Simulation summary

| formula | symmetry | theory | reflectance (λ = 450 nm) [%] | reflectance (λ = 550 nm) [%] | reflectance (λ = 633 nm) [%] | reflectance (λ = 650 nm) [%] |
|---|---|---|---|---|---|---|
| Mg₁₅Hf | P6̄m2 | r2SCAN | 81 | 78 | 81 | 81 |